DFT results

| Formula | System | Method | Remark | Result |
|---|---|---|---|---|
| bare RuAl(110) | O atom (in CO; bonded to C) of reacted COS (split into CO (on Ru) and S (on Al and Ru)), coverage 1.00 per nm² | RPBE ΔSCF on r2SCAN+rVV10 geometries | its lab check passed, but had no case like this; other products may be lower | binding energy of the O 1s photoemission line (zero at the Fermi level, calibrated using one measured line) 531.70 eV |
| stack of MoS2, MoS2 and WS2 (bottom to top) in AbA BaB CbC stacking | atomic planes listed from the bottom, A/B/C for anions, layers strained to share one in-plane unit cell | LDA | not checked against measurements | unit-cell parameter 3.124 angstrom; potential step (top vacuum minus bottom vacuum) 123.2 mV; out-of-plane 2D polarization (positive upward) 1.091 pC/m |
| bare Ru(0001) | reaction RuCp2 → C10H9Ru* + H* (by C-H scission; RuCp2 = bis(cyclopentadienyl)ruthenium) at a full inhibitor layer of (dimethylamino)trimethylsilane (bound by SiMe3(NMe2) → SiC5H14N* + ½ H2; 1.9 per nm²), less one molecule per cell,, 1.57 nm² cell | optB88-vdW//r2SCAN+rVV10 | not checked against measurements; other bonds change too; the inhibitors move aside, over an unknown barrier | apparent barrier (transition state vs. separated reactants) -1.46 eV; shift of the transition-state energy by the inhibitor, inhibited less uninhibited surface, each at its best site 0.10 eV; final-state energy with products adsorbed, relative to reactants at infinite separation -1.90 eV |
| hydroxylated alpha-Al2O3 (0001) carrying 15.3 × 10¹⁴ bridging OH/cm² | band of the O-H stretch of OH bonded to two Al (the higher in wavenumber of 2 such; 3 modes per cell) at the reacting site before the step O-H* + SiMe2(NMe2)2 → O-SiMe2(NMe2)* + HNMe2, cell area 1.4 nm² | PBEsol | not checked against measurements | surface-normal component of the infrared intensity per cell 35 km/mol |
| CH3C(CH2)CH3 adspecies on the Al termination of CuAl2(001) (theta phase) | - | detailed balance with unit sticking on r2SCAN+rVV10//rev-vdW-DF2 | the same calculation in rev-vdW-DF2 missed its lab check on binding energies | log10 of the desorption rate constant in s⁻¹ at 200 °C 5.6; log10 of the desorption rate constant in s⁻¹ at 300 °C 7.7; log10 of the desorption rate constant in s⁻¹ at 400 °C 9.1 |
| N on O's site in a stack of amorphous SiO2 between TaN(001) electrodes with 4.0 more O per nm² | 2.3 Å from the electrode's outer plane at interface 1, at a site bonded to 1 Si + 1 Ta, 8.0×10¹³ per cm² | LAK | one site in one model; not checked against measurements | formation energy with EF at the electrode Fermi level, relative to N2 and O2 molecules 2.80 eV |
| Cu(111) (clean) vs. a-HfO2 (6.7 OH nm⁻²) | initial uptake of (cyclopentadienyl)tris(dimethylamido)hafnium after the inhibitor 2,2,6,6-tetramethyl-3,5-heptanedione (enol) (100 Pa; a full layer wherever it stays), p_precursor = 10 Pa | transition-state theory on r2SCAN+rVV10 (no better than guessing on published processes) | this method missed its lab check on sticking probabilities; first steps on ideal surfaces, not a film's selectivity; one patch of a glass that a learned potential made; this approach missed its lab check on selectivity; uptake on Cu(111) is rough | log10 of the relative uptake rate on Cu(111) versus HfO2 at 150 °C 47.2 |
| intergranular diffusion of Ge in fcc Au along the (321)[-111] symmetric tilt CSL boundary (Σ7) | - | r2SCAN | this method missed its lab check | excess energy of Ge on a substitutional site over the most favorable Ge configuration there 0.00 eV; energy of substitutional Ge paired with an Au-site vacancy, relative to the lowest-energy Ge state there 0.26 eV; ΔE of the Ge interstitial or interstitialcy vs. the most stable Ge configuration there 0.38 eV |